Relaxed structures from a DFT study of these cases:
- the reaction Al* + CH3CN(g) → Al(CH3CN)* at a top Al atom (originally bonded to 3 F and 3 O) on fluorinated α-Al2O3(0001), with 10.2 F per nm²
- the reaction Al(CH3CN)* + 3 F* → Al vacancy + AlF3(CH3CN)(g) at a top Al atom (originally bonded to 3 F and 3 O) on fluorinated α-Al2O3(0001), with 10.2 F per nm²
- the reaction Al* + 3 F* → Al vacancy + AlF3(g) at a top Al atom (originally bonded to 3 F and 3 O) on fluorinated α-Al2O3(0001), with 10.2 F per nm²
- the reaction Al* + 3 F* + CH3CN(g) → Al vacancy + AlF3(CH3CN)(g) at a top Al atom (originally bonded to 3 F and 3 O) on fluorinated α-Al2O3(0001), with 10.2 F per nm²
- a top Al atom (originally bonded to 3 F and 3 O) carrying 1 CH3CN on fluorinated α-Al2O3(0001), with 10.2 F per nm²

They can include metastable forms and reference structures, such as a clean host or a free molecule. Learned potentials proposed many of the starting structures, and made any amorphous part.

A slab (Al56C2F28H3NO70), relaxed in r2SCAN+rVV10 with the first 42 atoms held:
160
Lattice="12.5758 0 0 -6.2879 10.891 0 0 0 30" pbc="T T F"
F 8.126 1.446 6.001
F 3.639 3.002 6.001
F -0.848 4.56 6
F 7.23 6.113 6.001
F 2.74 7.672 6
F -1.755 9.225 6
F 6.331 10.783 6
Al 0.031 0.167 7.603
Al 8.114 1.724 7.604
Al 3.624 3.28 7.603
Al -0.867 4.836 7.604
Al 7.217 6.391 7.604
Al 2.726 7.947 7.604
Al -1.766 9.503 7.603
F 8.436 0.029 8.319
F 3.944 1.584 8.319
F -0.547 3.14 8.318
F 7.538 4.697 8.318
F 3.046 6.253 8.318
F -1.445 7.808 8.318
F 6.639 9.364 8.318
O 11.106 0.622 8.385
O 1.325 1.072 8.357
O 6.614 2.178 8.385
O 9.409 2.628 8.357
O 2.123 3.734 8.385
O 4.918 4.184 8.357
O -2.368 5.29 8.385
O 0.427 5.74 8.357
O 5.716 6.846 8.385
O -4.065 7.295 8.357
O 1.225 8.402 8.385
O 4.02 8.852 8.357
O -3.267 9.957 8.384
O -0.472 10.407 8.357
Al 5.508 1.033 9.221
Al 1.017 2.589 9.221
Al 9.102 4.145 9.221
Al 4.61 5.701 9.221
Al 0.118 7.257 9.221
Al -4.372 8.813 9.221
Al 3.712 10.369 9.221
Al 2.664 0.472 9.543
Al 10.744 2.024 9.545
Al 6.256 3.581 9.544
Al 1.765 5.137 9.54
Al -2.728 6.692 9.543
Al 5.359 8.25 9.541
Al 0.866 9.807 9.542
O 4.29 0.107 10.467
O 6.814 0.522 10.49
O 9.607 0.898 10.473
O -0.203 1.664 10.47
O 2.32 2.084 10.485
O 5.121 2.454 10.464
O 7.882 3.222 10.47
O 10.406 3.635 10.486
O 0.626 4.012 10.466
O 3.387 4.784 10.457
O 5.918 5.199 10.481
O 8.712 5.567 10.47
O -1.101 6.332 10.467
O 1.422 6.75 10.488
O 4.222 7.127 10.466
O 6.986 7.89 10.47
O -3.067 8.305 10.489
O -0.269 8.678 10.466
O 2.492 9.445 10.47
O 5.018 9.861 10.489
O -4.761 10.235 10.469
Al 0.016 0.01 11.295
Al 8.093 1.567 11.311
Al 3.612 3.129 11.294
Al -0.886 4.673 11.289
Al 7.201 6.23 11.297
Al 2.71 7.79 11.291
Al -1.778 9.345 11.289
Al 5.376 1.033 11.828
Al 0.891 2.583 11.82
Al 8.955 4.135 11.828
Al 4.481 5.703 11.813
Al -0.011 7.252 11.816
Al -4.504 8.811 11.819
Al 3.575 10.368 11.822
O 11.153 0.511 12.632
O 3.857 1.698 12.625
O 6.672 2.058 12.628
O 2.17 3.626 12.629
O 4.689 4.065 12.616
O -2.323 5.177 12.626
O 2.968 6.367 12.643
O 5.766 6.745 12.629
O -1.523 7.917 12.646
O 1.273 8.292 12.631
O -3.221 9.852 12.634
O 8.355 0.133 12.671
O 1.105 0.926 12.656
O 9.186 2.481 12.655
O -0.625 3.247 12.651
O 7.447 4.801 12.663
O 0.204 5.595 12.651
O 8.291 7.153 12.652
O 3.799 8.712 12.652
O 6.564 9.474 12.659
O -0.692 10.261 12.655
Al 2.752 0.587 13.579
Al 10.806 2.122 13.573
Al 6.284 3.662 13.618
Al 1.842 5.23 13.564
Al -2.66 6.79 13.565
Al 5.424 8.348 13.581
Al 0.933 9.901 13.588
Al 12.463 0.007 13.888
Al 7.934 1.552 13.919
Al 3.505 3.117 13.893
Al -1.014 4.662 13.879
Al 7.068 6.224 13.888
Al 2.587 7.781 13.881
Al -1.912 9.351 13.878
O 2.372 1.981 14.73
F 5.071 2.659 14.652
O 10.459 3.527 14.735
O 5.964 5.11 14.75
O 1.482 6.635 14.728
O -3.003 8.197 14.731
O 5.067 9.756 14.741
O 6.855 0.39 14.784
F 9.527 1.005 14.821
O -0.426 1.519 14.763
O 7.671 3.08 14.773
F 0.545 4.123 14.816
O 3.165 4.638 14.757
F 8.64 5.685 14.809
O -1.329 6.175 14.757
F 4.15 7.237 14.798
O 6.771 7.747 14.77
F -0.338 8.752 14.793
O 2.273 9.283 14.773
F -4.848 10.341 14.842
O -2.214 10.864 14.767
Al 0.872 2.43 15.5
Al 8.959 3.988 15.507
Al 4.457 5.532 15.518
Al -0.023 7.068 15.477
Al -4.506 8.654 15.491
Al 3.561 10.207 15.506
Al 5.393 0.631 15.765
F 5.319 1.801 16.933
F 0.844 2.65 17.119
F 8.992 4.278 17.116
F 4.405 5.854 17.119
F -0.056 7.232 17.112
F -4.391 8.853 17.12
N -0.988 10.103 17.1
F 3.528 10.45 17.123
C -1.337 9.425 17.958
H -2.54 7.899 18.641
C -1.785 8.585 19.027
H -0.938 8.018 19.413
H -2.224 9.203 19.811

A slab (Al56C2F28H3NO70), relaxed in r2SCAN+rVV10 with the first 42 atoms held:
160
Lattice="12.5758 0 0 -6.2879 10.891 0 0 0 30" pbc="T T F"
F 8.126 1.446 6.001
F 3.639 3.002 6.001
F -0.848 4.56 6
F 7.23 6.113 6.001
F 2.74 7.672 6
F -1.755 9.225 6
F 6.331 10.783 6
Al 0.031 0.167 7.603
Al 8.114 1.724 7.604
Al 3.624 3.28 7.603
Al -0.867 4.836 7.604
Al 7.217 6.391 7.604
Al 2.726 7.947 7.604
Al -1.766 9.503 7.603
F 8.436 0.029 8.319
F 3.944 1.584 8.319
F -0.547 3.14 8.318
F 7.538 4.697 8.318
F 3.046 6.253 8.318
F -1.445 7.808 8.318
F 6.639 9.364 8.318
O 11.106 0.622 8.385
O 1.325 1.072 8.357
O 6.614 2.178 8.385
O 9.409 2.628 8.357
O 2.123 3.734 8.385
O 4.918 4.184 8.357
O -2.368 5.29 8.385
O 0.427 5.74 8.357
O 5.716 6.846 8.385
O -4.065 7.295 8.357
O 1.225 8.402 8.385
O 4.02 8.852 8.357
O -3.267 9.957 8.384
O -0.472 10.407 8.357
Al 5.508 1.033 9.221
Al 1.017 2.589 9.221
Al 9.102 4.145 9.221
Al 4.61 5.701 9.221
Al 0.118 7.257 9.221
Al -4.372 8.813 9.221
Al 3.712 10.369 9.221
Al 2.665 0.472 9.543
Al 10.745 2.025 9.545
Al 6.255 3.58 9.544
Al 1.764 5.137 9.54
Al -2.728 6.692 9.543
Al 5.359 8.25 9.541
Al 0.866 9.807 9.542
O 4.29 0.108 10.468
O 6.815 0.522 10.487
O 9.609 0.899 10.472
O -0.202 1.665 10.471
O 2.321 2.084 10.486
O 5.119 2.455 10.464
O 7.882 3.221 10.47
O 10.405 3.635 10.488
O 0.625 4.011 10.467
O 3.386 4.784 10.458
O 5.918 5.198 10.481
O 8.712 5.567 10.469
O -1.103 6.331 10.468
O 1.422 6.748 10.488
O 4.221 7.127 10.466
O 6.985 7.89 10.469
O -3.068 8.306 10.49
O -0.27 8.677 10.465
O 2.495 9.445 10.469
O 5.019 9.861 10.49
O -4.76 10.236 10.468
Al 0.019 0.011 11.296
Al 8.093 1.565 11.305
Al 3.61 3.128 11.295
Al -0.887 4.673 11.292
Al 7.2 6.231 11.293
Al 2.708 7.79 11.293
Al -1.777 9.346 11.293
Al 5.374 1.03 11.831
Al 0.889 2.583 11.823
Al 8.955 4.136 11.827
Al 4.478 5.704 11.81
Al -0.013 7.251 11.816
Al -4.499 8.812 11.819
Al 3.58 10.367 11.821
O 11.155 0.513 12.633
O 3.859 1.697 12.636
O 6.668 2.06 12.624
O 2.167 3.625 12.631
O 4.686 4.066 12.616
O -2.328 5.176 12.633
O 0.2 5.594 12.647
O 2.97 6.366 12.65
O 5.761 6.746 12.627
O 8.29 7.15 12.65
O -1.528 7.915 12.642
O 1.278 8.291 12.621
O -3.217 9.853 12.638
O 8.358 0.134 12.66
O 1.107 0.93 12.66
O 9.185 2.484 12.658
O -0.628 3.248 12.656
O 7.446 4.8 12.663
O 3.802 8.708 12.654
O 6.568 9.478 12.652
O -0.692 10.259 12.652
Al 2.759 0.581 13.596
Al 10.805 2.122 13.579
Al 6.276 3.66 13.612
Al 1.831 5.234 13.565
Al -2.657 6.792 13.57
Al 5.432 8.357 13.569
Al 0.937 9.894 13.576
Al 12.469 0.011 13.889
Al 7.933 1.551 13.905
Al 3.501 3.116 13.892
Al -1.015 4.671 13.886
Al 7.068 6.228 13.879
Al 2.579 7.776 13.885
Al -1.916 9.339 13.886
O 2.376 1.98 14.74
F 5.058 2.698 14.682
O 10.458 3.532 14.749
O 5.969 5.114 14.745
O 1.467 6.638 14.723
O -3.02 8.193 14.732
O 5.071 9.756 14.735
O 6.873 0.386 14.764
F 9.531 1.012 14.81
O -0.427 1.521 14.769
O 7.659 3.072 14.77
F 0.541 4.122 14.817
O 3.152 4.639 14.755
F 8.632 5.678 14.826
O -1.328 6.184 14.759
F 4.132 7.227 14.847
O 6.764 7.747 14.756
F -0.334 8.747 14.767
O 2.28 9.284 14.764
F -4.839 10.347 14.825
O -2.202 10.853 14.784
Al 0.872 2.433 15.501
Al 8.947 3.987 15.488
Al 4.451 5.531 15.486
Al -0.029 7.081 15.519
Al -4.518 8.653 15.504
Al 3.564 10.21 15.499
Al 5.458 0.401 15.821
N 5.546 1.875 17.045
F -0.739 10.113 16.98
F 0.883 2.668 17.119
F 8.836 4.18 17.119
F 4.481 5.631 17.129
F -0.001 7.165 17.145
F -4.56 8.867 17.123
F 3.543 10.478 17.111
C 5.814 2.658 17.841
H 7.163 4.011 18.588
C 6.161 3.64 18.82
H 5.447 4.464 18.761
H 6.148 3.186 19.812

A slab (Al56C2F28H3NO70), relaxed in r2SCAN+rVV10 with the first 42 atoms held:
160
Lattice="12.5758 0 0 -6.2879 10.891 0 0 0 30" pbc="T T F"
F 8.126 1.446 6.001
F 3.639 3.002 6.001
F -0.848 4.56 6
F 7.23 6.113 6.001
F 2.74 7.672 6
F -1.755 9.225 6
F 6.331 10.783 6
Al 0.031 0.167 7.603
Al 8.114 1.724 7.604
Al 3.624 3.28 7.603
Al -0.867 4.836 7.604
Al 7.217 6.391 7.604
Al 2.726 7.947 7.604
Al -1.766 9.503 7.603
F 8.436 0.029 8.319
F 3.944 1.584 8.319
F -0.547 3.14 8.318
F 7.538 4.697 8.318
F 3.046 6.253 8.318
F -1.445 7.808 8.318
F 6.639 9.364 8.318
O 11.106 0.622 8.385
O 1.325 1.072 8.357
O 6.614 2.178 8.385
O 9.409 2.628 8.357
O 2.123 3.734 8.385
O 4.918 4.184 8.357
O -2.368 5.29 8.385
O 0.427 5.74 8.357
O 5.716 6.846 8.385
O -4.065 7.295 8.357
O 1.225 8.402 8.385
O 4.02 8.852 8.357
O -3.267 9.957 8.384
O -0.472 10.407 8.357
Al 5.508 1.033 9.221
Al 1.017 2.589 9.221
Al 9.102 4.145 9.221
Al 4.61 5.701 9.221
Al 0.118 7.257 9.221
Al -4.372 8.813 9.221
Al 3.712 10.369 9.221
Al 2.665 0.472 9.543
Al 10.745 2.025 9.545
Al 6.255 3.58 9.544
Al 1.764 5.137 9.54
Al -2.728 6.692 9.543
Al 5.359 8.25 9.541
Al 0.866 9.807 9.542
O 4.29 0.107 10.468
O 6.815 0.522 10.487
O 9.609 0.899 10.472
O -0.202 1.665 10.471
O 2.321 2.084 10.486
O 5.119 2.455 10.464
O 7.882 3.221 10.47
O 10.405 3.635 10.488
O 0.625 4.011 10.467
O 3.386 4.784 10.458
O 5.918 5.198 10.481
O 8.712 5.567 10.469
O -1.103 6.331 10.468
O 1.422 6.748 10.488
O 4.221 7.127 10.466
O 6.985 7.89 10.469
O -3.068 8.306 10.49
O -0.27 8.677 10.465
O 2.495 9.445 10.469
O 5.019 9.861 10.49
O -4.76 10.236 10.468
Al 0.019 0.011 11.296
Al 8.093 1.565 11.305
Al 3.61 3.128 11.295
Al -0.887 4.673 11.292
Al 7.2 6.231 11.293
Al 2.709 7.79 11.293
Al -1.777 9.346 11.293
Al 5.374 1.03 11.831
Al 0.889 2.583 11.823
Al 8.955 4.136 11.827
Al 4.478 5.704 11.81
Al -0.013 7.251 11.816
Al -4.499 8.812 11.819
Al 3.58 10.367 11.821
O 11.155 0.513 12.633
O 3.859 1.697 12.636
O 6.668 2.06 12.624
O 2.167 3.625 12.631
O 4.686 4.066 12.616
O -2.328 5.176 12.633
O 0.2 5.594 12.647
O 2.97 6.366 12.65
O 5.761 6.745 12.627
O 8.29 7.15 12.65
O -1.528 7.915 12.642
O 1.278 8.291 12.621
O -3.217 9.853 12.638
O 8.358 0.134 12.66
O 1.107 0.93 12.66
O 9.185 2.484 12.658
O -0.628 3.248 12.657
O 7.446 4.8 12.663
O 3.802 8.708 12.654
O 6.568 9.478 12.652
O -0.692 10.259 12.652
Al 2.759 0.581 13.596
Al 10.805 2.122 13.579
Al 6.276 3.66 13.612
Al 1.831 5.234 13.565
Al -2.657 6.792 13.57
Al 5.432 8.357 13.569
Al 0.937 9.894 13.576
Al 12.469 0.012 13.889
Al 7.933 1.551 13.905
Al 3.501 3.116 13.892
Al -1.015 4.671 13.886
Al 7.068 6.228 13.879
Al 2.579 7.776 13.885
Al -1.916 9.339 13.886
O 2.376 1.98 14.74
F 5.058 2.698 14.682
O 10.458 3.532 14.749
O 5.969 5.114 14.745
O 1.467 6.638 14.723
O -3.02 8.193 14.732
O 5.071 9.756 14.735
O 6.873 0.386 14.764
F 9.531 1.012 14.81
O -0.427 1.521 14.77
O 7.659 3.072 14.77
F 0.541 4.122 14.817
O 3.152 4.639 14.755
F 8.632 5.678 14.826
O -1.328 6.184 14.759
F 4.132 7.227 14.847
O 6.764 7.747 14.756
F -0.334 8.747 14.767
O 2.28 9.284 14.764
F -4.839 10.347 14.825
O -2.202 10.853 14.784
Al 0.873 2.433 15.502
Al 8.947 3.987 15.488
Al 4.451 5.532 15.486
Al -0.029 7.081 15.518
Al -4.518 8.653 15.504
Al 3.564 10.21 15.499
Al 5.458 0.401 15.821
N 5.546 1.875 17.044
F -0.739 10.112 16.98
F 0.885 2.667 17.12
F 8.835 4.181 17.119
F 4.481 5.632 17.128
F -0.002 7.164 17.145
F -4.56 8.866 17.123
F 3.543 10.479 17.111
C 5.813 2.658 17.84
H 7.162 4.011 18.588
C 6.159 3.64 18.82
H 5.445 4.464 18.761
H 6.147 3.186 19.812

A slab (Al56C2F28H3NO70), relaxed in r2SCAN+rVV10 with the first 42 atoms held:
160
Lattice="12.5758 0 0 -6.2879 10.891 0 0 0 30" pbc="T T F"
F 8.126 1.446 6.001
F 3.639 3.002 6.001
F -0.848 4.56 6
F 7.23 6.113 6.001
F 2.74 7.672 6
F -1.755 9.225 6
F 6.331 10.783 6
Al 0.031 0.167 7.603
Al 8.114 1.724 7.604
Al 3.624 3.28 7.603
Al -0.867 4.836 7.604
Al 7.217 6.391 7.604
Al 2.726 7.947 7.604
Al -1.766 9.503 7.603
F 8.436 0.029 8.319
F 3.944 1.584 8.319
F -0.547 3.14 8.318
F 7.538 4.697 8.318
F 3.046 6.253 8.318
F -1.445 7.808 8.318
F 6.639 9.364 8.318
O 11.106 0.622 8.385
O 1.325 1.072 8.357
O 6.614 2.178 8.385
O 9.409 2.628 8.357
O 2.123 3.734 8.385
O 4.918 4.184 8.357
O -2.368 5.29 8.385
O 0.427 5.74 8.357
O 5.716 6.846 8.385
O -4.065 7.295 8.357
O 1.225 8.402 8.385
O 4.02 8.852 8.357
O -3.267 9.957 8.384
O -0.472 10.407 8.357
Al 5.508 1.033 9.221
Al 1.017 2.589 9.221
Al 9.102 4.145 9.221
Al 4.61 5.701 9.221
Al 0.118 7.257 9.221
Al -4.372 8.813 9.221
Al 3.712 10.369 9.221
Al 2.672 0.476 9.541
Al 10.751 2.032 9.535
Al 6.249 3.583 9.545
Al -2.726 6.693 9.538
Al 5.358 8.246 9.538
Al 0.868 9.806 9.539
Al 1.764 5.133 9.552
O 4.302 0.103 10.472
O 6.816 0.518 10.489
O 9.616 0.904 10.47
O -0.203 1.67 10.466
O 2.325 2.082 10.491
O 5.125 2.451 10.476
O 7.875 3.23 10.451
O 10.414 3.643 10.483
O 0.623 4.01 10.484
O 3.383 4.779 10.467
O 5.912 5.199 10.472
O 8.713 5.573 10.47
O -1.106 6.338 10.469
O 1.42 6.753 10.49
O 4.219 7.126 10.467
O 6.986 7.893 10.458
O -3.061 8.305 10.481
O -0.264 8.683 10.477
O 2.497 9.44 10.467
O 5.019 9.864 10.487
O -4.749 10.241 10.466
Al 0.031 0.016 11.28
Al 8.083 1.578 11.282
Al 3.61 3.123 11.329
Al -0.894 4.688 11.313
Al 7.182 6.233 11.296
Al 2.714 7.775 11.299
Al -1.778 9.342 11.286
Al 5.387 1.042 11.848
Al 0.9 2.603 11.837
Al 8.935 4.189 11.81
Al 4.465 5.688 11.827
Al -0.004 7.239 11.823
Al -4.485 8.798 11.808
Al 3.594 10.354 11.793
O 8.388 0.143 12.635
O 11.196 0.508 12.619
O 3.872 1.668 12.649
O 9.165 2.536 12.583
O 4.695 4.056 12.627
O 7.423 4.807 12.637
O 0.2 5.595 12.637
O 5.765 6.74 12.614
O 8.304 7.154 12.624
O 1.284 8.298 12.639
O 6.581 9.474 12.621
O -3.184 9.842 12.609
O 1.081 0.956 12.66
O 6.695 2.042 12.655
O -0.632 3.21 12.695
O 2.188 3.601 12.658
O -2.306 5.134 12.664
O 2.958 6.359 12.669
O -1.507 7.905 12.663
O 3.803 8.71 12.651
O -0.667 10.275 12.708
Al 10.705 2.097 13.39
Al 2.708 0.542 13.531
Al 5.458 8.327 13.544
Al 0.976 9.901 13.522
Al -2.672 6.766 13.611
Al 6.276 3.667 13.651
Al 1.806 5.193 13.652
Al 8.047 1.626 13.901
Al -0.958 4.644 13.941
Al 7.101 6.232 13.884
Al 2.606 7.775 13.897
Al -1.873 9.307 13.876
Al 6.226 10.852 13.886
Al 3.528 3.096 13.951
F 7.021 0.397 14.709
O 9.674 1.126 14.689
F 5.095 2.735 14.723
F 8.686 5.684 14.676
O 6.797 7.77 14.722
O -3.003 8.224 14.734
O 5.088 9.711 14.692
F -2.23 10.792 14.717
O 2.492 1.911 14.765
O 7.689 3.131 14.76
F 0.578 4.274 14.768
O 3.182 4.643 14.78
O 5.992 5.148 14.764
O -1.323 6.183 14.777
O 1.486 6.687 14.755
F 4.154 7.24 14.83
O 2.293 9.321 14.79
O 10.517 3.462 14.879
F -0.334 8.818 14.857
O -4.806 10.493 14.862
O -0.36 1.389 15.097
Al 3.606 10.337 15.295
Al 4.474 5.541 15.51
Al -0.032 7.101 15.492
Al -4.525 8.764 15.457
Al 8.887 3.981 15.712
Al 1.32 1.194 15.783
Al 10.75 1.953 16.076
F 10.406 0.229 16.808
F 9.264 2.552 16.822
F 8.826 5.007 17.009
F 4.334 5.748 17.136
F -0.001 7.206 17.137
F -4.555 8.916 17.096
F 1.458 1.293 17.416
N -0.769 2.922 17.37
C -0.02 3.631 17.876
H 1.852 4.499 17.871
C 0.939 4.505 18.475
H 0.538 5.522 18.499
H 1.172 4.155 19.481

A slab (Al56C2F28H3NO70), relaxed in r2SCAN+rVV10 with the first 42 atoms held:
160
Lattice="12.5758 0 0 -6.2879 10.891 0 0 0 30" pbc="T T F"
F 8.126 1.446 6.001
F 3.639 3.002 6.001
F -0.848 4.56 6
F 7.23 6.113 6.001
F 2.74 7.672 6
F -1.755 9.225 6
F 6.331 10.783 6
Al 0.031 0.167 7.603
Al 8.114 1.724 7.604
Al 3.624 3.28 7.603
Al -0.867 4.836 7.604
Al 7.217 6.391 7.604
Al 2.726 7.947 7.604
Al -1.766 9.503 7.603
F 8.436 0.029 8.319
F 3.944 1.584 8.319
F -0.547 3.14 8.318
F 7.538 4.697 8.318
F 3.046 6.253 8.318
F -1.445 7.808 8.318
F 6.639 9.364 8.318
O 11.106 0.622 8.385
O 1.325 1.072 8.357
O 6.614 2.178 8.385
O 9.409 2.628 8.357
O 2.123 3.734 8.385
O 4.918 4.184 8.357
O -2.368 5.29 8.385
O 0.427 5.74 8.357
O 5.716 6.846 8.385
O -4.065 7.295 8.357
O 1.225 8.402 8.385
O 4.02 8.852 8.357
O -3.267 9.957 8.384
O -0.472 10.407 8.357
Al 5.508 1.033 9.221
Al 1.017 2.589 9.221
Al 9.102 4.145 9.221
Al 4.61 5.701 9.221
Al 0.118 7.257 9.221
Al -4.372 8.813 9.221
Al 3.712 10.369 9.221
Al 2.672 0.476 9.541
Al 10.751 2.032 9.535
Al 6.249 3.584 9.545
Al -2.726 6.693 9.538
Al 5.358 8.246 9.538
Al 0.868 9.806 9.539
Al 1.764 5.133 9.553
O 4.302 0.103 10.472
O 6.816 0.518 10.489
O 9.616 0.904 10.47
O -0.203 1.67 10.466
O 2.325 2.082 10.491
O 5.124 2.451 10.476
O 7.875 3.23 10.451
O 10.414 3.643 10.483
O 0.622 4.01 10.484
O 3.383 4.779 10.467
O 5.912 5.199 10.473
O 8.713 5.573 10.47
O -1.106 6.338 10.469
O 1.42 6.753 10.49
O 4.219 7.126 10.468
O 6.986 7.893 10.458
O -3.061 8.305 10.481
O -0.263 8.683 10.477
O 2.498 9.44 10.467
O 5.019 9.864 10.488
O -4.749 10.241 10.466
Al 0.031 0.016 11.28
Al 8.083 1.577 11.282
Al 3.61 3.123 11.329
Al -0.894 4.688 11.313
Al 7.182 6.233 11.297
Al 2.714 7.775 11.3
Al -1.778 9.342 11.285
Al 5.387 1.042 11.848
Al 0.9 2.603 11.837
Al 8.935 4.189 11.809
Al 4.465 5.689 11.827
Al -0.004 7.239 11.822
Al -4.485 8.798 11.808
Al 3.594 10.354 11.793
O 8.388 0.143 12.635
O 11.196 0.508 12.619
O 3.872 1.668 12.649
O 9.165 2.536 12.583
O 4.695 4.056 12.626
O 7.423 4.807 12.638
O 0.201 5.595 12.637
O 5.765 6.74 12.615
O 8.304 7.154 12.624
O 1.285 8.298 12.639
O 6.581 9.474 12.621
O -3.184 9.842 12.609
O 1.082 0.956 12.661
O 6.694 2.042 12.654
O -0.632 3.21 12.696
O 2.188 3.601 12.658
O -2.306 5.134 12.664
O 2.958 6.359 12.669
O -1.507 7.906 12.662
O 3.803 8.71 12.652
O -0.667 10.275 12.708
Al 10.705 2.098 13.39
Al 2.708 0.542 13.531
Al 5.458 8.327 13.545
Al 0.976 9.901 13.522
Al -2.671 6.766 13.61
Al 6.276 3.667 13.65
Al 1.806 5.193 13.652
Al 8.046 1.625 13.9
Al -0.958 4.644 13.942
Al 7.102 6.232 13.885
Al 2.606 7.775 13.898
Al -1.873 9.307 13.874
Al 6.226 10.852 13.886
Al 3.528 3.096 13.951
F 7.021 0.397 14.709
O 9.673 1.127 14.689
F 5.095 2.735 14.723
F 8.688 5.684 14.676
O 6.798 7.77 14.723
O -3.001 8.224 14.733
O 5.088 9.711 14.693
F -2.23 10.792 14.717
O 2.492 1.911 14.765
O 7.687 3.129 14.759
F 0.578 4.274 14.768
O 3.182 4.643 14.779
O 5.992 5.147 14.765
O -1.323 6.183 14.777
O 1.486 6.688 14.756
F 4.154 7.24 14.831
O 2.293 9.321 14.79
O 10.515 3.464 14.881
F -0.334 8.82 14.855
O -4.807 10.492 14.863
O -0.361 1.39 15.097
Al 3.606 10.338 15.295
Al 4.474 5.54 15.511
Al -0.033 7.104 15.492
Al -4.523 8.764 15.457
Al 8.883 3.98 15.713
Al 1.319 1.195 15.783
Al 10.75 1.954 16.076
F 10.406 0.23 16.808
F 9.265 2.554 16.823
F 8.79 5.003 17.01
F 4.33 5.743 17.138
F -0.007 7.215 17.137
F -4.538 8.914 17.097
F 1.456 1.293 17.416
N -0.769 2.922 17.372
C -0.027 3.634 17.882
H 1.859 4.472 17.917
C 0.925 4.513 18.487
H 0.538 5.535 18.464
H 1.114 4.194 19.512

A slab (Al56C2F28H3NO70), relaxed in r2SCAN+rVV10 with the first 42 atoms held:
160
Lattice="12.5758 0 0 -6.2879 10.891 0 0 0 30" pbc="T T F"
F 8.126 1.446 6.001
F 3.639 3.002 6.001
F -0.848 4.56 6
F 7.23 6.113 6.001
F 2.74 7.672 6
F -1.755 9.225 6
F 6.331 10.783 6
Al 0.031 0.167 7.603
Al 8.114 1.724 7.604
Al 3.624 3.28 7.603
Al -0.867 4.836 7.604
Al 7.217 6.391 7.604
Al 2.726 7.947 7.604
Al -1.766 9.503 7.603
F 8.436 0.029 8.319
F 3.944 1.584 8.319
F -0.547 3.14 8.318
F 7.538 4.697 8.318
F 3.046 6.253 8.318
F -1.445 7.808 8.318
F 6.639 9.364 8.318
O 11.106 0.622 8.385
O 1.325 1.072 8.357
O 6.614 2.178 8.385
O 9.409 2.628 8.357
O 2.123 3.734 8.385
O 4.918 4.184 8.357
O -2.368 5.29 8.385
O 0.427 5.74 8.357
O 5.716 6.846 8.385
O -4.065 7.295 8.357
O 1.225 8.402 8.385
O 4.02 8.852 8.357
O -3.267 9.957 8.384
O -0.472 10.407 8.357
Al 5.508 1.033 9.221
Al 1.017 2.589 9.221
Al 9.102 4.145 9.221
Al 4.61 5.701 9.221
Al 0.118 7.257 9.221
Al -4.372 8.813 9.221
Al 3.712 10.369 9.221
Al 2.671 0.476 9.542
Al 10.751 2.032 9.535
Al 6.248 3.583 9.546
Al -2.726 6.693 9.538
Al 5.358 8.246 9.538
Al 0.868 9.806 9.539
Al 1.764 5.133 9.552
O 4.301 0.103 10.473
O 6.816 0.518 10.489
O 9.616 0.904 10.469
O -0.202 1.669 10.466
O 2.325 2.082 10.492
O 5.124 2.451 10.477
O 7.875 3.23 10.452
O 10.414 3.643 10.483
O 0.623 4.01 10.483
O 3.383 4.779 10.467
O 5.912 5.199 10.472
O 8.714 5.573 10.471
O -1.107 6.337 10.469
O 1.419 6.752 10.489
O 4.219 7.126 10.467
O 6.987 7.893 10.46
O -3.061 8.305 10.482
O -0.265 8.683 10.477
O 2.497 9.44 10.466
O 5.019 9.863 10.486
O -4.749 10.24 10.467
Al 0.031 0.015 11.28
Al 8.082 1.576 11.282
Al 3.61 3.124 11.332
Al -0.893 4.687 11.313
Al 7.183 6.232 11.295
Al 2.713 7.775 11.297
Al -1.778 9.343 11.286
Al 5.385 1.044 11.849
Al 0.902 2.603 11.837
Al 8.935 4.187 11.81
Al 4.464 5.689 11.827
Al -0.006 7.239 11.822
Al -4.485 8.797 11.809
Al 3.592 10.353 11.791
O 8.385 0.142 12.632
O 11.198 0.505 12.614
O 9.167 2.535 12.583
O 4.696 4.057 12.626
O 7.425 4.81 12.637
O 0.199 5.595 12.637
O 5.765 6.741 12.613
O 8.305 7.153 12.629
O 1.282 8.298 12.635
O 3.802 8.711 12.649
O 6.582 9.474 12.622
O -3.187 9.843 12.613
O 1.082 0.957 12.664
O 3.871 1.668 12.654
O 6.694 2.044 12.655
O -0.632 3.21 12.691
O 2.189 3.601 12.66
O -2.31 5.133 12.671
O 2.956 6.358 12.665
O -1.508 7.905 12.664
O -0.669 10.275 12.708
Al 10.711 2.093 13.388
Al 2.706 0.545 13.54
Al 5.456 8.327 13.543
Al 0.973 9.9 13.52
Al 6.276 3.67 13.649
Al -2.67 6.767 13.613
Al 1.807 5.191 13.655
Al 8.046 1.628 13.9
Al -0.955 4.642 13.941
Al 7.098 6.234 13.883
Al 2.604 7.773 13.892
Al -1.875 9.308 13.875
Al 6.226 10.852 13.887
Al 3.53 3.098 13.957
F 7.02 0.398 14.708
O 9.671 1.115 14.679
F 5.098 2.735 14.724
F 8.675 5.68 14.702
O 6.797 7.773 14.721
O -3.004 8.224 14.736
O 5.087 9.711 14.69
F -2.232 10.791 14.721
O 2.493 1.914 14.774
O 7.692 3.141 14.755
F 0.58 4.271 14.763
O 3.189 4.649 14.778
O 5.992 5.149 14.763
O -1.323 6.181 14.78
O 1.486 6.687 14.751
F 4.154 7.246 14.818
O 2.286 9.316 14.787
O 10.521 3.453 14.876
F -0.335 8.819 14.852
O -4.813 10.503 14.875
O -0.376 1.399 15.083
Al 3.6 10.328 15.287
Al 4.476 5.549 15.514
Al -0.029 7.101 15.487
Al -4.528 8.77 15.457
Al 8.908 3.981 15.695
Al 1.298 1.224 15.786
Al 10.733 1.932 16.067
F 10.394 0.213 16.803
F 9.209 2.51 16.781
F 9.052 4.979 17.022
F 4.402 5.812 17.133
F -0.011 7.232 17.132
F -4.545 8.888 17.1
F 1.323 1.32 17.421
N -0.943 2.915 17.463
C -0.808 3.808 18.172
H 0.058 5.628 18.643
C -0.681 4.933 19.045
H -1.649 5.44 19.073
H -0.393 4.598 20.042
